Calculated properties

LaAu4AgGa2 (R-3m, #166), (11-20)-oriented surface, 6.7 Å thick by r2SCAN+D4 -> work function Φ 4.15 eV
VSn2 (I4/mcm, #140), (101)-oriented surface, 8.3 Å thick by DFT-PBEsol -> work function Φ 4.40 eV
SrPtZn (Pnma, #62), (010)-oriented surface, 8.9 Å thick by DFT (LDA) -> work function Φ 3.39 eV
Pt2SnBi (P-6m2, #187), (11-20)-oriented surface, 10.6 Å thick by DFT-r2SCAN -> work function Φ 4.50 eV
RhAu3Cu4 (C2/m, #12), (100)-oriented surface, 4.0 Å thick by DFT-HSE06 -> work function Φ 5.01 eV
Co2Al3 (R-3m, #166), (10-11)-oriented surface, 9.4 Å thick by MS-B86bl -> work function Φ 4.13 eV
Au5Cu4Ga2 (C2/m, #12), (001)-oriented surface, 9.6 Å thick by DFT-r2SCAN -> work function Φ 4.67 eV
Cd4HgO5 (C2/m, #12), (100)-oriented surface, 19.3 Å thick by DFT (LDA) (remark: doubtful) -> work function Φ 5.18 eV
TiNb, (110) slab, with a thickness of about 10 Å by DFT-HSE06 -> work function Φ 4.93 eV
Hf6CN5 (Cmmm), (010) surface, 20.4 Å film by DFT-r2SCAN -> work function Φ 2.08 eV
Pu2Pt2In (P4/mbm, #127), (100)-oriented surface, 11.3 Å thick by optB86b-vdW (remark: not the ground state) -> work function Φ 3.39 eV
RuNiCuAl2 (I4mm, #107), (110)-oriented surface, 6.3 Å thick by HISS -> work function Φ 4.83 eV